First-principles data

BEEF-vdW gives Cd substituting for Y in YB4 (P4/mbm) (1 in 8) an electronic DOS in a window of about ±0.4 eV centered on the Fermi energy of 0.126 states/eV per atom.
r2SCAN gives the K2HOCl (010) surface (P21/m) (film 8.3 angstroms in thickness) a surface energy of 0.30 J/m2.
r2SCAN+rVV10 predicts that Co2ZnAl3 (P4/mmm) has an electronic DOS in a window of about ±0.2 eV centered on the Fermi energy of 0.233 states/eV per atom, a spin polarisation near the Fermi level of 46.03 % and a highest spin moment of any atom of 0.784 μB.
HSE06 predicts that the Ta2Pt (101) surface (I4/mcm) (film 12.0 angstroms in thickness) has a work function Φ of 4.54 eV.
PBEsol gives a substitutional vanadium impurity at the In site in tetragonal silver indium selenide (sublattice concentration 1/8) a substitution energy of 0.58 eV.
LDA gives the Cs2MoOCl5 (100) surface (I4mm) (film 7.2 angstroms in thickness) a net magnetic moment μ of 0.11 μ_B/atom.
PET-OMat-S (machine-learned potential) predicts that BaSr3Mg4Ag4 (Amm2) has a V/N of 29.6 Å³ per atom.
MS1 gives SrNb7O9 (P4/mmm) an electronic DOS in a window of about ±0.4 eV centered on the Fermi energy of 0.253 states/eV per atom.
HSE03 predicts that a nanosheet of Hf2TaS3Te3 (Cm) (layer count 2) has a calculated band gap of 0.00 eV.
r2SCAN predicts that a neutral Be-site vacancy (V_Be) in Be2Hf (P6/mmm) (periodic cell with 36 atoms) has an electronic DOS in a window of about ±0.4 eV centered on the Fermi energy of 0.488 states/eV per atom.
PET-MAD-S 1.6 (machine-learned potential) predicts that Rb2InBiBr4Cl2 (P1) has a formation enthalpy of -1.49 eV atom⁻¹.
HSE06 predicts that a neutral Ag-on-Au antisite defect (Ag_Au) in Pd6AuAg (P4/mmm) (periodic cell with 32 atoms) has an electronic DOS in a window of about ±0.4 eV centered on the Fermi energy of 0.733 states/eV per atom.
r2SCAN gives the (11-20) surface of KCuSe (P63/mmc) (4.1 Å film) a calculated minimum vertical band gap of 2.107 eV.
r2SCAN+rVV10 predicts that the Pd2Ni6N (111) surface (Fm-3m) (film 12.7 angstroms in thickness) has an electronic DOS in a window of about ±0.2 eV centered on the Fermi energy of 1.245 states/eV per atom.
HSE06+D3 gives OsHBr6 (C2/m) a calculated band gap of 1.15 eV.
r2SCAN gives a substitutional Cu impurity at the vanadium site (Cu_V) in B2 VRu (sublattice concentration 1/16) a substitution energy of -0.39 eV.